DFT results

Cu$_2$HgZrS$_2$Te$_2$ (space group C2), -2.25% uniaxial strain along [001]
functional: r2SCAN
elastic strain energy: 1.145 meV atom⁻¹
uniaxial normal stress (compression negative): -0.611 GPa

intermetallic Ti$_2$Ni (space group I4/mcm)
functional: HSE06
theoretical E$_{gap}$: 0.00 eV

Al2Se3 (space group I41md)
functional: evGW0@r2SCAN
theoretical E$_{gap}$: 4.24 eV
measured: Al2Se3 (α): band gap 3.1 eV

intermetallic LaAu (space group P6$_3$/mmc), on the lattice of LaPt
functional: HSE12s+SOC
density of states within about 0.2 eV of the Fermi energy: 0.999 states/eV per atom
Fermi velocity averaged over the Fermi surface: 2.529 10⁵ m/s

AgNiF$_4$ (silver nickel fluoride) (space group P2$_1$/c), spins parallel
functional: PBEsol+U
density of states within about 0.4 eV of the Fermi energy: 0.332 states/eV per atom
spin polarisation near the Fermi level: 18.65 %
maximum site-projected spin moment: 1.837 μB

Fr2KAlCl6 (space group Fm-3m)
functional: HSE06
strong-absorption onset (α = 10 μm⁻¹): 7.298 eV
589 nm reflectivity: 6.263 %
real refractive index (589 nm): 1.668
k (589 nm): 0.000
real refractive index (193 nm): 1.965
k (193 nm): 0.064

intermetallic TiW$_2$Mn (space group P4/nmm), -1.2% biaxial strain in the (001) plane
functional: PBEsol
density of states within about 0.2 eV of the Fermi energy: 0.582 states/eV per atom
elastic strain energy: 6.166 meV atom⁻¹
half-trace of the in-plane stress tensor (compression negative): -5.702 GPa

WMo$_2$S$_2$Se$_2$Te$_2$ (space group P3m1)
functional: HSE06
theoretical E$_{gap}$: 0.00 eV